First-principles data

Calculations on AlIn3Sb4 (space group P-43m) with DFT-PBE yield a ΔH_mix relative to AlSb (F4̄3m) and InSb (F4̄3m) of 8.242 meV/atom.

With PBEsol on HSE06 bands + SOC, we obtain for wurtzite indium nitride (at 3 GPa) an electron mobility averaged over all directions at 300 K of 4131 cm²/(V s), a mobility of electrons within the basal plane at T = 300 K of 4433 cm²/(V s), an electron mobility along the c axis at 300 K of 3528 cm²/(V s), a μ_h (300 K, directional average) of 52.72 cm²/(V s), a μ_h in the basal plane at 300 K of 59.04 cm²/(V s) and a 300 K hole mobility along the crystallographic c axis of 40.08 cm²/(V s). Measurements on InN (wurtzite, P63mc) find an electron mobility of 3200 cm²/(V s) (298 K, low doping). Measurements on InN (wurtzite, P63mc) at ambient pressure find an electron mobility of 3200 cm²/(V s) and a hole mobility of 30 cm²/(V s) (300 K).

Calculations on LaYCu₂O₄ (space group P2/m) with DFT (LDA) (remark: doubtful) yield a harmonic mean of the directional hole effective masses of 1.747 m_0.

Calculations on TaVC₂ (space group P6̄m2) with MS2 (remark: doubtful: it includes the strain energy of another functional's geometry) yield a ΔH_f of -0.3 eV/atom.

With DFT (r2SCAN), we obtain for Al3N2P (space group P3m1) a lowest Γ-point phonon frequency excluding acoustic modes (imaginary reported as negative) of 128.6 cm-1.

Calculations on ordered Nb₀.₅Ta₀.₅ (space group Pm3̄m) with DFT-PBEsol (remark: without LO-TO splitting) yield a top zone-centre optical mode of 196 cm-1.

With PET-OMAD-S (machine-learned potential), we obtain for Zn₃In₂ (space group R3̄m) a ΔH_f of 0.1 eV/atom.

With DFT (r2SCAN), we obtain for KO₃Br (space group R3m) a theoretical smallest direct gap of 4.061 eV.

Calculations on InGaN2 (space group P3m1) with GLLB-SC yield an average electron effective mass of 0.10 m_0.

With DFT (r2SCAN), we obtain for CaNi₂P₂ (space group I4/mmm) a c-axis resistivity–mean free path product of 10.12 10⁻¹⁶ Ω m².

Calculations on Pd₂AuSbSn (space group P3m1) with DFT (r2SCAN) yield an electronic density of states near the Fermi level (within about 0.2 eV) of 0.362 states/eV per atom, a direction-averaged Drude plasma frequency of 5.439 eV, a free-carrier plasma energy in the ab plane of 5.602 eV, an ω_p ∥ c of 5.098 eV, a (ρλ)_avg over directions of 13.28 10⁻¹⁶ Ω m² and a resistivity–mean free path product in the basal plane of 12.65 10⁻¹⁶ Ω m².

Calculations on ordered InP₀.₅Sb₀.₅ (space group P3m1) with DFT-PBE yield an electronic density of states near the Fermi level (within about 0.2 eV) of 0.065 states/eV per atom.

With DFT-PBEsol, we obtain for rubidium hexachloroplumbate (space group Fm3̄m) a theoretical smallest direct gap of 1.193 eV.

Calculations on L12 LuPt₃ (space group Pm3̄m) with optB86b-vdW yield a lowest Γ-point phonon frequency excluding acoustic modes (imaginary reported as negative) of 118.5 cm-1.

Calculations on RbYS₂ (space group R3̄m) ((0001) biaxial strain, ε = +0.8%) with DFT-PBEsol yield a strain component in the direction normal to (0001) of -0.505 %.

With DFT-PBEsol, we obtain for diniobium carbide (space group P3̄m1) (at 12 GPa) a volume of 13 Å3/atom.